Simulation summary

Task: estimate the DD-PBE0 on HSE06 geometries result for a Pt substitutional on Ga in hexagonal GaN (charge 0, spin 3/2, about C3v symmetry, nucleus: Ga with 4 N at 1.94 to 1.96 Å, 5.21 Å from the atom with the most spin).
Answer: quadrupole coupling eQVzz/h of ⁶⁹Ga 3.36 MHz and net spin on the atom (in its Voronoi cell) 0.002 electrons